Calculated properties

| Crystal | System | Method | Remark | ¹⁷O QCC (C_Q) [MHz] |
|---|---|---|---|---|
| amorphous InGaZnO<sub>4</sub> cooled from the melt at 3 K/ps | O atom (bonded to 3 Ga; 2.97 Å from the defect) at an O vacancy holding one H (charge +1; as H on metal; the missing O was bonded to 1 In and 2 Ga; nearest metals Ga at 1.5 Å, Ga at 2.0 Å, In at 2.5 Å, In at 3.2 Å and Ga at 3.6 Å) | LAK on r²SCAN geometries | such values missed their lab check; a learned potential made the glass; includes a lasting rearrangement of the glass | 5.77 |